The reaction MoCl5 → MoCl4* + Cl* at a full inhibitor layer of (dimethylamino)trimethylsilane (bound by SiMe3(NMe2) → SiC5H14N* + ½ H2; 2.2 per nm²), less one molecule per cell, on Ru(10-10) (clean surface) (in-plane cell area 0.92 nm²) was studied in r²SCAN+rVV10 (remark: not checked against measurements; r2SCAN+rVV10's magnetism here may be an artefact), where its transition-state energy referenced to the reactants at infinite separation equals -5.94 eV, its activation energy from the adsorbed state equals 0.42 eV, its transition-state destabilization by the inhibitor (positive if raised), inhibited minus uninhibited surface at their respective best sites equals 1.20 eV and its E(adsorbed products) − E(separated reactants) equals -6.61 eV. Within rev-vdW-DF2//r²SCAN+rVV10, the reaction [C4H9S]* + GaCl3 → Cl* + [C4H9S]GaCl2 at a full inhibitor layer of butanethiol (bound by BuSH → C4H9S* + ½ H2; 5.6 per nm²) on bare TiN(100) (1.78 nm² cell) (remark: not checked against measurements; from a constrained structure, not a true saddle; the reference layer relaxed to a lower form; the top may be a constrained point on the way into the layer) is found to have a transition-state energy referenced to the reactants at infinite separation of 1.19 eV. Within HSE06-D3(BJ)//r²SCAN+rVV10, the reaction O-[C3H9Si]* + Mn(iPr-amd)2 → O-Mn(iPr-amd)* + [C3H9Si]iPr-amd (Mn(iPr-amd)2 = bis(N,N'-diisopropylacetamidinato)manganese) at a full inhibitor layer of (dimethylamino)trimethylsilane (bound by SiMe3(NMe2) + H* → SiC3H9* + C2H7N; 0.7 per nm²) on methylated amorphous SiO<sub>2</sub> with 2.8 Si-CH<sub>3</sub>/nm² and 1.4 OH/nm² (model of SiOCH) (in-plane cell area 1.45 nm²) (remark: not checked against measurements; one patch of a glass that a learned potential made; the slab may have a lower form) is found to have a transition-state energy referenced to the reactants at infinite separation of 1.14 eV, an activation energy from the adsorbed state of 2.25 eV, an E(adsorbed products) − E(separated reactants) of -0.24 eV and an E(separated products) − E(separated reactants) of 1.17 eV. The reaction Hf(NMe2)4 → HfC8H24N4(H)* (in which the surface's O-H bond parts, with what it took from the surface in brackets; Hf(NMe2)4 = tetrakis(dimethylamido)hafnium) at a full inhibitor layer of phenylphosphonic acid (bound by PhPO3H2 + OH* → PC6H5O3* + H* + H2O; 3.3 per nm²) on amorphous HfO2 with 6.7 OH per nm² (1.19 nm² cell) was studied in rev-vdW-DF2//r²SCAN+rVV10 (remark: not checked against measurements; one patch of a glass that a learned potential made), where its transition-state energy referenced to the reactants at infinite separation equals 0.49 eV, its activation energy from the adsorbed state equals 1.32 eV and its E(adsorbed products) − E(separated reactants) equals -0.32 eV. The reaction Mo(CO)6 → Mo(CO)5* + CO* at a full inhibitor layer of 1-octanethiol (bound by OctSH → C8H17S* + ½ H2; 6.1 per nm²) on W(110) (clean surface) (in-plane cell area 1.48 nm²) was studied in optB88-vdW//r²SCAN+rVV10 (remark: not checked against measurements; the inhibitors move aside, over an unknown barrier; the top may be a constrained point on the way into the layer), where its transition-state energy referenced to the reactants at infinite separation equals 5.48 eV and its transition-state destabilization by the inhibitor (positive if raised), inhibited minus uninhibited surface at their respective best sites equals 9.98 eV. The reaction Ru(EtCp)2 → C14H17Ru* + H* (by C-H scission; Ru(EtCp)2 = bis(ethylcyclopentadienyl)ruthenium) at a full inhibitor layer of butyltrihydroxysilane (bound by Si(nBu)(OH)3 → SiC4H11O3* + ½ H2; 5.4 per nm²), less one molecule per cell, on Cu(111) (clean surface) (in-plane cell area 1.48 nm²) was studied in r²SCAN+rVV10 (remark: not checked against measurements; a higher saddle may lie on the way; an unconfirmed saddle; the inhibitors move aside, over an unknown barrier; the reference layer relaxed to a lower form), where its transition-state energy referenced to the reactants at infinite separation equals 2.34 eV, its activation energy from the adsorbed state equals 2.90 eV and its transition-state destabilization by the inhibitor (positive if raised), inhibited minus uninhibited surface at their respective best sites equals 2.38 eV. The reaction O-H* + Ru(dmbd)(CO)3 → O-Ru(CO)3(dmbd·H)* (Ru(dmbd)(CO)3 = tricarbonyl(2,3-dimethylbutadiene)ruthenium) on hydroxylated (0001) surface of wurtzite ZnO with 5.6 bridging OH groups per nm² (in-plane cell area 1.08 nm²) was studied in rev-vdW-DF2//r²SCAN+rVV10 (remark: r2SCAN+rVV10 missed its lab check on barriers; a lower path may exist; the polar slab has an unscreened field), where its transition-state energy referenced to the reactants at infinite separation equals 1.07 eV. Within HSE06-D3(BJ)//r²SCAN+rVV10, the reaction Mo(PhEt)2 → Mo(PhEt)* + PhEt (Mo(PhEt)2 = bis(ethylbenzene)molybdenum) on pristine amorphous Al<sub>2</sub>O<sub>3</sub> (in-plane cell area 1.11 nm²) (remark: r2SCAN+rVV10 missed its lab check on barriers; a lower path may exist; from a constrained structure, not a true saddle; one patch of a glass that a learned potential made) is found to have a transition-state energy referenced to the reactants at infinite separation of -0.67 eV. The reaction [C4H7O]* + Hf(NMe2)4 → NMe2* + [C4H7O]Hf(NMe2)3* (Hf(NMe2)4 = tetrakis(dimethylamido)hafnium) at a full inhibitor layer of butanal (bound by butanal → C4H7O* + ½ H2; 6.1 per nm²) on Co(0001) (clean surface) (in-plane cell area 1.47 nm²) was studied in r²SCAN+rVV10 (remark: not checked against measurements; from a constrained structure, not a true saddle), where its transition-state energy referenced to the reactants at infinite separation equals 6.20 eV and its activation energy from the adsorbed state equals 6.78 eV. The reaction MoO2Cl2 → MoO2Cl* + Cl* on hydroxylated hexagonal La<sub>2</sub>O<sub>3</sub>(0001) (10.0 OH/nm²) (in-plane cell area 1.20 nm²) was studied in r²SCAN+rVV10 (remark: this method missed its lab check on barriers; a higher saddle may lie on the way; an unconfirmed saddle; other bonds change too; the slab has a lower form; the surface has many forms, and lower ones may exist), where its transition-state energy referenced to the reactants at infinite separation equals -3.05 eV.